Calculated properties

## β-Si3N4(0001) with 6.0 OH and 6.0 NH per nm², carrying the product of O-H* + Ru(dmpd)2 → O-Ru(dmpd)* + Hdmpd, reaction Ru(dmpd)* + H2 → RuH* + Hdmpd, surface cell area 1.50 nm², p = 10 Pa
transition-state theory on HSE06-D3(BJ)//r2SCAN+rVV10 results
remark: not checked against measurements; a spin crossing wasn't calculated; the precursor's own reaction is doubtful; the product can fall back, so it assumes a further step that takes 1 s; the saddle may be that of another motion; the slab has a lower form
log₁₀ of the net reaction rate per surface site (s⁻¹) at 150 °C, side reactions ignored: -9.7
log₁₀ of the net reaction rate per surface site (s⁻¹) at 250 °C, side reactions ignored: -9.9
log₁₀ of the net reaction rate per surface site (s⁻¹) at 350 °C, side reactions ignored: -9.2
log₁₀ of the net reaction rate per surface site (s⁻¹) at 450 °C, side reactions ignored: -6.6

## bare (0001) face of ruthenium, reaction HfCp2Me2 → C12H15Hf* + H* (by C-H scission; HfCp2Me2 = bis(cyclopentadienyl)dimethylhafnium) at a full inhibitor layer of butanal (bound by butanal → C4H7O* + ½ H2; 3.8 per nm²), less one molecule per cell,, surface cell area 1.57 nm², p = 10 Pa
transition-state theory on r2SCAN+rVV10 results
remark: not checked against measurements; an unconfirmed saddle; assumes that the H is carried off; with estimated vibrations
log₁₀ of the net reaction rate per surface site (s⁻¹) at 150 °C, side reactions ignored: 4.1
log₁₀ of the net reaction rate per surface site (s⁻¹) at 250 °C, side reactions ignored: 4.1
log₁₀ of the net reaction rate per surface site (s⁻¹) at 350 °C, side reactions ignored: 3.8

## non-crystalline HfO$_2$ with an areal fluorine density of 6.7 atoms nm⁻², reaction [C6H7N]* + HfCl4 → [C6H7N]·HfCl4 at a full inhibitor layer of aniline (bound by aniline → aniline*; 3.3 per nm²), less one molecule per cell,, surface cell area 1.19 nm², p = 10 Pa
transition-state theory on r2SCAN+rVV10 results
remark: not checked against measurements; one patch of a glass that a learned potential made; the slab has a lower form; with estimated vibrations
log₁₀ of the net reaction rate per surface site (s⁻¹) at 150 °C, side reactions ignored: -3.8
log₁₀ of the net reaction rate per surface site (s⁻¹) at 250 °C, side reactions ignored: -0.7
log₁₀ of the net reaction rate per surface site (s⁻¹) at 350 °C, side reactions ignored: -0.2

## bare (110) face of molybdenum, reaction ZnEt2 → C4H9Zn* + H* (by C-H scission; ZnEt2 = diethylzinc) at a full inhibitor layer of butanethiol (bound by BuSH → C4H9S* + ½ H2; 5.9 per nm²), surface cell area 1.54 nm², p = 10 Pa
transition-state theory on r2SCAN+rVV10 results
remark: not checked against measurements; assumes that the H is carried off; from a constrained structure, not a true saddle; other bonds change too; the inhibitors move aside, over an unknown barrier; the top may be a constrained point on the way into the layer; with estimated vibrations
log₁₀ of the net reaction rate per surface site (s⁻¹) at 150 °C, side reactions ignored: -19.7
log₁₀ of the net reaction rate per surface site (s⁻¹) at 250 °C, side reactions ignored: -16.0
log₁₀ of the net reaction rate per surface site (s⁻¹) at 350 °C, side reactions ignored: -13.5

## amorphous MoO$_3$, OH coverage 4.1 nm⁻² (native MoOx model), reaction [C2H5O]* + MoO2Cl2 → Cl* + [C2H5O]MoO2Cl at a full inhibitor layer of ethanol (bound by EtOH + OH* → C2H5O* + H2O; 3.4 per nm²), surface cell area 1.46 nm², p = 10 Pa
transition-state theory on optB88-vdW//r2SCAN+rVV10 results
remark: not checked against measurements; a structure isn't fully relaxed; from a constrained structure, not a true saddle; one patch of a glass that a learned potential made; with estimated vibrations
log₁₀ of the net reaction rate per surface site (s⁻¹) at 250 °C, side reactions ignored: 2.9
log₁₀ of the net reaction rate per surface site (s⁻¹) at 400 °C, side reactions ignored: 2.1
log₁₀ of the net reaction rate per surface site (s⁻¹) at 550 °C, side reactions ignored: 1.6

## amorphous WO$_3$ slab with a surface OH density of 4.1 per nm², modeling the native oxide on tungsten, reaction O-H* + Ru(EtCp)(dmpd) → O-Ru(EtCp)* + Hdmpd (Ru(EtCp)(dmpd) = (2,4-dimethylpentadienyl)(ethylcyclopentadienyl)ruthenium), surface cell area 1.46 nm², p = 10 Pa
transition-state theory on r2SCAN+rVV10 results
remark: this method missed its lab check on sticking probabilities; a lower path may exist; one patch of a glass that a learned potential made; the saddle may be that of another motion
log₁₀ of the net reaction rate per surface site (s⁻¹) at 150 °C, side reactions ignored: 2.8
log₁₀ of the net reaction rate per surface site (s⁻¹) at 250 °C, side reactions ignored: 3.3
log₁₀ of the net reaction rate per surface site (s⁻¹) at 350 °C, side reactions ignored: 3.5
log₁₀ of the net reaction rate per surface site (s⁻¹) at 450 °C, side reactions ignored: 3.4

## methylated amorphous SiO2 (a model of SiOCH), with 2.8 Si-CH3 and 1.4 OH per nm², carrying the product of O-H* + Ru(dmpd)2 → O-Ru(dmpd)* + Hdmpd, reaction Ru(dmpd)* + H2 → RuH* + Hdmpd, 1.45 nm² cell, gas at 10 Pa
transition-state theory on optB88-vdW//r2SCAN+rVV10 results
remark: not checked against measurements; a spin crossing wasn't calculated; one patch of a glass that a learned potential made; the precursor's own reaction is doubtful; the product can fall back, so it assumes a further step that takes 1 s; the slab may have a lower form
log₁₀ of the net reaction rate per surface site (s⁻¹) at 150 °C, side reactions ignored: -8.3
log₁₀ of the net reaction rate per surface site (s⁻¹) at 250 °C, side reactions ignored: -8.8
log₁₀ of the net reaction rate per surface site (s⁻¹) at 350 °C, side reactions ignored: -9.2
log₁₀ of the net reaction rate per surface site (s⁻¹) at 450 °C, side reactions ignored: -9.5

## hydroxylated w-ZnO(0001) with 5.6 bridging OH nm⁻², reaction O-H* + HfCl4 → O-HfCl3* + HCl at a full inhibitor layer of (dimethylamino)trimethylsilane (bound by SiMe3(NMe2) + H* → SiC3H9* + C2H7N; 2.8 per nm²), surface cell area 1.44 nm², p = 10 Pa
transition-state theory on HSE06-D3(BJ)//r2SCAN+rVV10 results
remark: not checked against measurements; a surface atom is drawn up, over an unknown barrier; from a constrained structure, not a true saddle; other bonds change too; the polar slab has an unscreened field; the top may be a constrained point on the way into the layer; with estimated vibrations
log₁₀ of the net reaction rate per surface site (s⁻¹) at 150 °C, side reactions ignored: -3.2
log₁₀ of the net reaction rate per surface site (s⁻¹) at 250 °C, side reactions ignored: -2.7
log₁₀ of the net reaction rate per surface site (s⁻¹) at 350 °C, side reactions ignored: -2.3